r²SCANh predicts that CdMg16Sr7P16 (space group Cm) has a net spin moment of 0.00 Bohr magnetons per atom. Experimentally, Rh2Ho (Fd-3m) has a saturation moment per atom of 2.58 μB (cubic Laves). DFT-r2SCAN gives C15 Rh2Ho (remark: 4f moments left out) a net spin moment of 0.00 Bohr magnetons per atom. DFT-r2SCAN gives ZrBiO4 (space group P2/c) a net spin moment of 0.00 Bohr magnetons per atom. r²SCAN+rVV10 predicts that Rb2Pb2Ge2O7 (space group P-3m1) has a net spin moment of 0.00 Bohr magnetons per atom. PBE0 gives strontium zinc oxide (space group Pnma) a net spin moment of 0.00 Bohr magnetons per atom. DFT-r2SCAN predicts that SnAlTi6 (space group P-6m2) has a net spin moment of 0.00 Bohr magnetons per atom. r²SCAN+rVV10 gives InSc3O6 (space group R-3) a net spin moment of 0.00 Bohr magnetons per atom. r²SCAN+rVV10 predicts that Ti2Sc2O7 (space group C2/m) has a net spin moment of 0.00 Bohr magnetons per atom. r²SCAN+rVV10 predicts that antimony trisulfide (space group P2_1/c) has a net spin moment of 0.00 Bohr magnetons per atom. DFT-r2SCAN predicts that NbSc2N3 (space group P-3m1) has a net spin moment of 0.00 Bohr magnetons per atom. DFT-r2SCAN predicts that InRh2Sc6 (space group Immm) has a net spin moment of 0.04 Bohr magnetons per atom. HSE06+D3 predicts that Ga3(BN4O12)(NO2)4(NO3)12 (space group I-4) has a net spin moment of 0.00 Bohr magnetons per atom.